PBE0-D3(BJ) predicts that the gas-phase reaction SiF4(AsH3) → SiF4 + AsH3 (remark: a ligand is only loosely held) has a r(Si-As), leaving ligand, reactant geometry of 3.820 angstrom, a Σ(Wiberg-Mayer bond orders) to the leaving ligand of 0.03, a q_Bader(LG), reactant (LG = leaving group) of 0.03 e and a De (frozen fragment geometries) of 9 kJ/mol.

PBE0-D3(BJ) gives the gas-phase reaction SiCl2(AsH3) → SiCl2 + AsH3 a r(Si-As), leaving ligand, reactant geometry of 2.653 angstrom, a Σ(Wiberg-Mayer bond orders) to the leaving ligand of 0.56, a relaxed force constant of the cleaved bond, before cleavage of 30 N/m, a q_Bader(LG), reactant (LG = leaving group) of 0.15 e and a De (frozen fragment geometries) of 51 kJ/mol.